{"compound": "In2AlAs2P", "space_group": "Cm", "method": "DFT (PBEsol)", "theoretical band gap [eV]": 0.62}
{"compound": "La2OsPd", "space_group": "Amm2", "method": "HSE06 hybrid DFT", "theoretical band gap [eV]": 0.00}
{"compound": "ordered In0.25Ga0.5Al0.25P", "space_group": "Pmm2, no. 25", "method": "HSE06 hybrid DFT", "theoretical band gap [eV]": 2.14}
{"compound": "W2Co3Cu", "space_group": "R-3m, no. 166", "system": "on the lattice of Nb2Co3Cu", "method": "HSEsol", "theoretical band gap [eV]": 0.00}
{"compound": "MgCN2", "space_group": "R-3m, no. 166", "system": "+0.75% shear strain between [11-20] and [1-100]", "method": "HSE06 hybrid DFT", "theoretical band gap [eV]": 5.14}
{"compound": "BaPdZn2Si", "space_group": "I4mm, no. 107", "method": "rVV10", "theoretical band gap [eV]": 0.00}
{"compound": "GeBi2Te4", "space_group": "R-3m, no. 166", "system": "-1% uniaxial strain along [0001]", "method": "DD-PBE0+SOC", "remark": "doubtful: the gap is so narrow that the bands may be crossed or inverted", "theoretical band gap [eV]": 0.07, "observed": "unstrained GeBi2Te4 (trigonal, R-3m): band gap 0.19 eV"}
{"compound": "CaZn2Cu4", "space_group": "I4/mmm, no. 139", "method": "HSE06 hybrid DFT", "theoretical band gap [eV]": 0.00}
{"compound": "WRu3", "space_group": "I4/mmm, no. 139", "method": "rev-vdW-DF2", "theoretical band gap [eV]": 0.00}
{"compound": "Sn3Se2I2", "space_group": "C2/m, no. 12", "method": "HSE06 hybrid DFT", "theoretical band gap [eV]": 1.05}
{"compound": "Sr4Zr3PbO12", "space_group": "Im-3m", "system": "on the lattice of Ba4Zr3PbO12", "method": "HSE06 hybrid DFT", "theoretical band gap [eV]": 3.89}
{"compound": "Na2TlPSe4", "space_group": "I-42m, no. 121", "method": "DFT (PBEsol)", "theoretical band gap [eV]": 1.71}
{"compound": "Pb3Sn2SeTe4", "space_group": "R-3m, no. 166", "method": "RS-DDH", "theoretical band gap [eV]": 0.45}
{"compound": "YAlN2", "space_group": "C2/m, no. 12", "method": "M05-2X", "theoretical band gap [eV]": 5.50}
{"compound": "ZnPbP2", "space_group": "I-42d, no. 122", "method": "r2SCAN+rVV10", "remark": "doubtful: the gap is so narrow that the bands may be crossed or inverted", "theoretical band gap [eV]": 0.13}
{"compound": "Mo2Co3Pt", "space_group": "P-6m2", "method": "DFT (PBEsol)", "theoretical band gap [eV]": 0.00}
{"compound": "Ti2VMoN2", "space_group": "Imm2, no. 44", "system": "-3% uniaxial strain along [001]", "method": "HSE06 hybrid DFT", "theoretical band gap [eV]": 0.00}
{"compound": "Hf2IrPtCu2Al2", "space_group": "P-4m2, no. 115", "method": "HSE06 hybrid DFT", "theoretical band gap [eV]": 0.00}
{"compound": "La3Y2LuSb3Bi3", "space_group": "Cm", "method": "r2SCAN+rVV10", "theoretical band gap [eV]": 0.00}
{"compound": "CrIr3", "space_group": "Pm-3m, no. 221", "method": "r2SCAN meta-GGA", "theoretical band gap [eV]": 0.00}
{"compound": "K2MgGeO4", "space_group": "I-4, no. 82", "method": "HSE06 hybrid DFT", "theoretical band gap [eV]": 5.44}
{"compound": "Mn2Ge", "space_group": "P63/mmc, no. 194", "system": "+1% biaxial strain in the (0001) plane, other dimensions held", "method": "HSE06 hybrid DFT", "theoretical band gap [eV]": 0.00}
{"compound": "K2PbCl6", "space_group": "P-3m1, no. 164", "method": "HISS+SOC", "theoretical band gap [eV]": 3.26}
{"compound": "LaSc2Ni", "space_group": "P4/mmm, no. 123", "method": "PBEsol+DMFT", "theoretical band gap [eV]": 0.00}